Simulation summary

## rhombohedral ordered Ca2Mg0.5Zn0.5In (R-3m)
r²SCAN results
shear modulus: 22.8 GPa
Young's modulus: 56.3 GPa
Poisson ratio: 0.24
density: 3.59 g/cm³
hydrostatic bulk modulus: 35.5 GPa
universal anisotropy index: 2.3

## triclinic Sr3B6O11(OH)2 (P-1)
r²SCAN results
shear modulus: 43.9 GPa
Young's modulus: 113 GPa
Poisson ratio: 0.29
density: 3.57 g/cm³
hydrostatic bulk modulus: 88.0 GPa
universal anisotropy index: 0.64

## monoclinic ordered CaHf0.5Zr0.5N2 (P2/m)
r²SCAN results
shear modulus: 137 GPa
Young's modulus: 327 GPa
Poisson ratio: 0.19
density: 6.42 g/cm³
hydrostatic bulk modulus: 178 GPa
universal anisotropy index: 0.07

## tetragonal V4Ru5Zn (P4/mmm)
r²SCAN results
shear modulus: 110 GPa
Young's modulus: 286 GPa
Poisson ratio: 0.30
density: 9.61 g/cm³
hydrostatic bulk modulus: 244 GPa
universal anisotropy index: 0.03

## monoclinic Sn3Se4 (C2/m)
r2SCAN+rVV10 results
shear modulus: 13.7 GPa
Young's modulus: 37.4 GPa
Poisson ratio: 0.37
density: 5.80 g/cm³
hydrostatic bulk modulus: 46.1 GPa
universal anisotropy index: 2.0

## rhombohedral Co3Cu (R-3m)
r²SCAN results
shear modulus: 89.9 GPa
Young's modulus: 235 GPa
Poisson ratio: 0.30
density: 9.11 g/cm³
hydrostatic bulk modulus: 200 GPa
universal anisotropy index: 1.6

## tetragonal ordered Hf0.5Ti0.5CuGe2 (P4mm)
r²SCAN results
shear modulus: 76.7 GPa
Young's modulus: 192 GPa
Poisson ratio: 0.25
density: 8.62 g/cm³
hydrostatic bulk modulus: 128 GPa
universal anisotropy index: 0.28

## SmAgSi (P-62m)
r²SCAN results
shear modulus: 52.4 GPa
Young's modulus: 132 GPa
Poisson ratio: 0.25
density: 7.58 g/cm³
hydrostatic bulk modulus: 89.1 GPa
universal anisotropy index: 0.23

## garnet Li3Nd3W2O12
r²SCAN results
shear modulus: 74.1 GPa
Young's modulus: 188 GPa
Poisson ratio: 0.27
density: 6.91 g/cm³
hydrostatic bulk modulus: 135 GPa
universal anisotropy index: 0.01

## monoclinic BaPt(AsO4)2 (C2/m)
r²SCAN results
shear modulus: 34.2 GPa
Young's modulus: 87.2 GPa
Poisson ratio: 0.28
density: 5.82 g/cm³
hydrostatic bulk modulus: 56.6 GPa
universal anisotropy index: 1.4

## Hf3Ti2Sn3 (P63/mcm)
r²SCAN results
shear modulus: 58.8 GPa
Young's modulus: 152 GPa
Poisson ratio: 0.30
density: 10.1 g/cm³
hydrostatic bulk modulus: 124 GPa
universal anisotropy index: 0.57

## orthorhombic Y4GaS2 (Cmcm)
r²SCAN results
shear modulus: 40.8 GPa
Young's modulus: 104 GPa
Poisson ratio: 0.28
density: 4.82 g/cm³
hydrostatic bulk modulus: 77.9 GPa
universal anisotropy index: 0.65

## cubic Nb6FeCo (Pm-3)
r²SCAN results
shear modulus: 77.7 GPa
Young's modulus: 204 GPa
Poisson ratio: 0.31
density: 8.48 g/cm³
hydrostatic bulk modulus: 180 GPa
universal anisotropy index: 0.76

## Zr3Fe2Zn3 (P-62m)
r²SCAN results
shear modulus: 49.1 GPa
Young's modulus: 128 GPa
Poisson ratio: 0.30
density: 7.06 g/cm³
hydrostatic bulk modulus: 107 GPa
universal anisotropy index: 0.54

## Sr2ScAlS5 (Cmc21)
r²SCAN results
shear modulus: 29.7 GPa
Young's modulus: 74.7 GPa
Poisson ratio: 0.26
density: 3.28 g/cm³
hydrostatic bulk modulus: 50.9 GPa
universal anisotropy index: 0.75

## tetragonal YMg12 (I4/mmm)
r²SCAN results
shear modulus: 31.4 GPa
Young's modulus: 75.2 GPa
Poisson ratio: 0.20
density: 2.06 g/cm³
hydrostatic bulk modulus: 41.1 GPa
universal anisotropy index: 0.13

## YbZn2P2 (P-3m1)
r²SCAN results
shear modulus: 49.4 GPa
Young's modulus: 122 GPa
Poisson ratio: 0.24
density: 6.59 g/cm³
hydrostatic bulk modulus: 78.1 GPa
universal anisotropy index: 0.14

## 27R-silicon carbide
r²SCAN results
shear modulus: 202 GPa
Young's modulus: 468 GPa
Poisson ratio: 0.16
density: 3.22 g/cm³
hydrostatic bulk modulus: 228 GPa
universal anisotropy index: 0.13
measured: density = 3.21 g/cm³ (27R); SiC (phase not stated): bulk modulus = 224 GPa; SiC (α, P63mc): shear modulus = 179 GPa, Young's modulus = 420 GPa (ceramic, pressureless sintered, about 96-99% dense, with sintering additives), Poisson's ratio = 0.14

## monoclinic Sc6SbS5 (C2/m)
r²SCAN results
shear modulus: 55.0 GPa
Young's modulus: 139 GPa
Poisson ratio: 0.26
density: 4.03 g/cm³
hydrostatic bulk modulus: 96.5 GPa
universal anisotropy index: 1.1

## tetragonal LaRuGeO (P4/nmm)
r2SCAN+rVV10 results
shear modulus: 42.4 GPa
Young's modulus: 111 GPa
Poisson ratio: 0.31
density: 7.44 g/cm³
hydrostatic bulk modulus: 92.1 GPa
universal anisotropy index: 0.94

## monoclinic potassium chromium trifluoride
r2SCAN+U results
shear modulus: 19.8 GPa
Young's modulus: 53.1 GPa
Poisson ratio: 0.34
density: 3.38 g/cm³
hydrostatic bulk modulus: 54.6 GPa
universal anisotropy index: 0.83

## monoclinic Rh3Te4 (C2/m)
r²SCAN results
shear modulus: 39.6 GPa
Young's modulus: 104 GPa
Poisson ratio: 0.31
density: 8.75 g/cm³
hydrostatic bulk modulus: 89.2 GPa
universal anisotropy index: 0.40

## orthorhombic ZrGaSi (Cmcm)
r²SCAN results
shear modulus: 80.9 GPa
Young's modulus: 198 GPa
Poisson ratio: 0.22
density: 6.00 g/cm³
hydrostatic bulk modulus: 116 GPa
universal anisotropy index: 0.57

## MgCu2-type erbium dialuminide
r²SCAN results
shear modulus: 70.0 GPa
Young's modulus: 166 GPa
Poisson ratio: 0.19
density: 6.24 g/cm³
hydrostatic bulk modulus: 89.2 GPa
universal anisotropy index: 0.06
measured: density = 6.203 g/cm³ (X-ray density)

## cubic BaIrIn3 (Pm-3m)
r²SCAN results
shear modulus: 30.9 GPa
Young's modulus: 80.7 GPa
Poisson ratio: 0.31
density: 7.98 g/cm³
hydrostatic bulk modulus: 70.0 GPa
universal anisotropy index: 3.6

## cubic Tb3Ni6Al2 (Im-3m)
r²SCAN results
shear modulus: 54.0 GPa
Young's modulus: 139 GPa
Poisson ratio: 0.29
density: 8.38 g/cm³
hydrostatic bulk modulus: 108 GPa
universal anisotropy index: 0.39

## monoclinic C4H4BrN2O3Rb (P2_1/c)
r2SCAN+rVV10 results
shear modulus: 8.8 GPa
Young's modulus: 22.6 GPa
Poisson ratio: 0.28
density: 2.53 g/cm³
hydrostatic bulk modulus: 15.3 GPa
universal anisotropy index: 1.2

## rhombohedral Ba2AgGa (R3m)
r2SCAN+rVV10 results
shear modulus: 6.1 GPa
Young's modulus: 16.0 GPa
Poisson ratio: 0.32
density: 4.72 g/cm³
hydrostatic bulk modulus: 11.6 GPa
universal anisotropy index: 5.4

## rhombohedral Sr7Nb6O21 (R-3)
r²SCAN results
shear modulus: 73.4 GPa
Young's modulus: 188 GPa
Poisson ratio: 0.28
density: 5.54 g/cm³
hydrostatic bulk modulus: 142 GPa
universal anisotropy index: 0.09

## monoclinic MoB2O6 (C2)
r²SCAN results
shear modulus: 41.0 GPa
Young's modulus: 101 GPa
Poisson ratio: 0.23
density: 3.65 g/cm³
hydrostatic bulk modulus: 60.9 GPa
universal anisotropy index: 2.6

## orthorhombic SrIr2Ga5 (Immm)
r²SCAN results
shear modulus: 34.7 GPa
Young's modulus: 89.8 GPa
Poisson ratio: 0.29
density: 9.06 g/cm³
hydrostatic bulk modulus: 71.1 GPa
universal anisotropy index: 0.38

## cubic Ni3FeSe4 (P-43m)
r²SCAN results
shear modulus: 19.6 GPa
Young's modulus: 51.2 GPa
Poisson ratio: 0.31
density: 5.86 g/cm³
hydrostatic bulk modulus: 44.4 GPa
universal anisotropy index: 0.19